DFT results

Task: estimate the RPBE ΔSCF on r²SCAN+rVV10 geometries result for a surface Pt atom (bonded to 9 Pt, and to Cl of the adsorbate; level with the adsorbate-free surface's top heavy atom; one of 6 alike) beside the adsorbed product of the step TiCl3* → TiCl2* + Cl* (earlier: TiCl4 dissociates at its bond to Cl) on adsorbate-free Pt(111) (coverage 0.94 per nm²) (remark: its lab check passed, but had no case like this; the program warned about the relaxation's electronic state; the product may have lower forms).
Answer: BE(Pt 4f7/2) relative to the Fermi edge with single-line experimental calibration 70.94 eV and ΔE_B(Pt 4f7/2) relative to the substrate line -0.12 eV